[DFT-PBEsol] In2AlP2Sb (I-4m2): volume per atom = 26.2 Å^3/atom